Calculated properties

## MnZn$_4$S$_5$ (space group #156), shear strain of +4.5% between the [0001] and [1$\bar{1}$00] directions
PBE results
mean distance to the nearest neighbour: 2.363 Å
shortest distance from S to its first shell of neighbours: 2.357 Å
longest distance from S to its first shell of neighbours: 2.411 Å

## WMoSe$_2$Te$_2$ (space group #11)
PBE+D3(BJ) results
shortest distance from Se to its first shell of neighbours: 2.516 Å
longest distance from Se to its first shell of neighbours: 2.669 Å